Bismuth incorporated on the platinum sublattice (Bi_Pt) in orthorhombic PtPdSTe (space group Pmm2) (12.5% Bi-doped) was studied in DFT-PBEsol, where its near-Fermi-level density of states (DOS, window half-width ≈ 0.4 eV) equals 0.239 states/eV per atom.

Within DFT-PBE, the (110) surface of tetragonal NbTe4 (space group P4/mcc) (9.2-Å-thick slab) is found to have a work function Φ of 3.92 eV.

Within DFT (r2SCAN), neutral interstitial gallium (Ga_i) in trigonal Ga3Pt2 (space group P-3m1) (calculated in a cell of 30 atoms) is found to have a near-Fermi-level density of states (DOS, window half-width ≈ 0.4 eV) of 0.227 states/eV per atom.

Within PET-OMat-S (machine-learned potential), silicon incorporated on the germanium sublattice (Si_Ge) (site 2 of 2) in tetragonal ordered Hf0.5Zr0.5GeO4 (space group I-4) (substituted fraction x = 1/4) is found to have a ΔE_sub of -2.98 eV.